When the reaction Rh(acac)(cod)* + O* → Rh(CH3C(O)CHC(CH2)O)(cod)* + OH* on Rh(211) precovered with 7.9 O per nm² (1.78 nm² cell, acac: acetylacetonate, cod: 1,5-cyclooctadiene) is calculated with harmonic transition-state theory on RPBE//rev-vdW-DF2 (remark: the surface itself rearranges; the layer rearranges into a higher form than its reference, and a lower one may exist; the barrier may be too high, as the path starts above the reactants' lowest state; may be too fast, as any rise to the separated fragments isn't counted), the log10 of the forward rate constant in s⁻¹ (200 °C, per site at unit coverages) is -12.1, the log10 of the forward rate constant in s⁻¹ (300 °C, per site at unit coverages) is -7.8 and the log10 of the forward rate constant in s⁻¹ (400 °C, per site at unit coverages) is -4.8.